Simulation summary

ωB97M-V/SMD//B3LYP-D4 with 12 explicit outer waters run on the aqueous equilibrium [Zn(H2O)6]²⁺ + C4H4O6²⁻ ⇌ [Zn(C4H4O6)(H2O)5] + H2O, ligand, in any protonation state: L-tartrate (remark: this method missed its lab check; the method's mean absolute error on like measurements is 1.8 log units) finished: lg K for complex formation at 25 °C = 6.2, standard Gibbs free energy of reaction at 25 °C = -35.3 kJ/mol
PBE0-D3(BJ)/SMD//B3LYP-D4 with no outer waters run on the aqueous equilibrium [PtCl2(H2O)2] + Cl⁻ ⇌ [PtCl3(H2O)]⁻ + H2O (remark: the same calculation in ωB97M-V/SMD missed its lab check; the method's mean absolute error on like measurements is 8.8 log units) finished: lg K for complex formation at 25 °C = 11.9
ωB97M-V/SMD//B3LYP-D4 with no outer waters run on [Ru(H2O)6]^3+ + C3H3N2^- <=> [Ru(C3H4N2)(OH)(H2O)4]^2+ + H2O (aqueous), ligand, in any protonation state: pyrazole (remark: this method missed its lab check; the method's mean absolute error on like measurements is 8.1 log units) finished: lg K for complex formation at 25 °C = 34.1, standard Gibbs free energy of reaction at 25 °C = -194.8 kJ/mol
ωB97M-V/SMD//B3LYP-D4 with 12 explicit outer waters run on the aqueous equilibrium [Cu(H2O)6]²⁺ + C2H6O2 ⇌ [Cu(C2H6O2)(H2O)5]²⁺ + H2O, ligand, in any protonation state: ethylene glycol (remark: this method missed its lab check; the method's mean absolute error on like measurements is 1.8 log units; a species often fell apart among outer waters) finished: lg K for complex formation at 25 °C = -0.6, standard Gibbs free energy of reaction at 25 °C = 3.5 kJ/mol
PBE0-D3(BJ)/SMD//B3LYP-D4 with no outer waters run on [Co(C3H4N2)(H2O)5]^2+ + C3H4N2 <=> [Co(C3H4N2)2(H2O)4]^2+ + H2O (aqueous), ligand, in any protonation state: pyrazole (remark: the same calculation in ωB97M-V/SMD missed its lab check; the method's mean absolute error on like measurements is 8.8 log units) finished: lg K for complex formation at 25 °C = 2.0
ωB97M-V/SMD//B3LYP-D4 with no outer waters run on the aqueous equilibrium [PdCl2(H2O)2] + Cl⁻ ⇌ [PdCl3(H2O)]⁻ + H2O (remark: this method missed its lab check; the method's mean absolute error on like measurements is 8.1 log units) finished: lg K for complex formation at 25 °C = 9.7, standard Gibbs free energy of reaction at 25 °C = -55.2 kJ/mol
ωB97M-V/SMD//B3LYP-D4 with no outer waters run on formation of [Y(C2H4NO2)(H2O)6]²⁺ and 2 H2O from [Y(H2O)8]³⁺ and C2H4NO2⁻ in aqueous solution, ligand, in any protonation state: glycinate (remark: this method missed its lab check; the method's mean absolute error on like measurements is 8.1 log units) finished: lg K for complex formation at 25 °C = 10.3, standard Gibbs free energy of reaction at 25 °C = -58.7 kJ/mol
ωB97M-V/SMD//B3LYP-D4 with no outer waters run on [Cr(H2O)6]^3+ + C2H2N3^- <=> [Cr(C2H3N3)(OH)(H2O)4]^2+ + H2O (aqueous), ligand, in any protonation state: 1,2,4-triazole (remark: this method missed its lab check; the method's mean absolute error on like measurements is 8.1 log units) finished: lg K for complex formation at 25 °C = 21.2, standard Gibbs free energy of reaction at 25 °C = -121.0 kJ/mol
ωB97M-V/SMD//B3LYP-D4 with no outer waters run on [Fe(H2O)6]^3+ + C2H3N4^- <=> [Fe(C2H4N4)(OH)(H2O)4]^2+ + H2O (aqueous), ligand, in any protonation state: 3-amino-1,2,4-triazole (remark: this method missed its lab check; the method's mean absolute error on like measurements is 8.1 log units) finished: lg K for complex formation at 25 °C = 27.1, standard Gibbs free energy of reaction at 25 °C = -154.9 kJ/mol
PBE0-D3(BJ)/SMD//B3LYP-D4 with no outer waters run on aqueous equilibrium [Zn(H2O)6]²⁺ + P2O7⁴⁻ ⇌ [Zn(P2O7)(H2O)4]²⁻ + 2 H2O, ligand, in any protonation state: pyrophosphate (remark: the same calculation in ωB97M-V/SMD missed its lab check; the method's mean absolute error on like measurements is 8.8 log units) finished: lg K for complex formation at 25 °C = 28.5
LC-ωPBE-D3(BJ)/SMD//B3LYP-D4 with no outer waters run on the aqueous equilibrium [Co(H2O)6]²⁺ + NO3⁻ ⇌ [Co(NO3)(H2O)5]⁺ + H2O, ligand, in any protonation state: nitrate (remark: the same calculation in ωB97M-V/SMD missed its lab check; the method's mean absolute error on like measurements is 8.8 log units) finished: lg K for complex formation at 25 °C = 1.5
r²SCAN-D4/SMD//B3LYP-D4 with no outer waters run on the aqueous equilibrium [Ag(H2O)5]⁺ + C3H2O4²⁻ ⇌ [Ag(C3H2O4)(H2O)2]⁻ + 3 H2O, ligand, in any protonation state: malonate (remark: the same calculation in ωB97M-V/SMD missed its lab check; the method's mean absolute error on like measurements is 8.8 log units; a structure keeps a stray imaginary mode) finished: lg K for complex formation at 25 °C = 7.8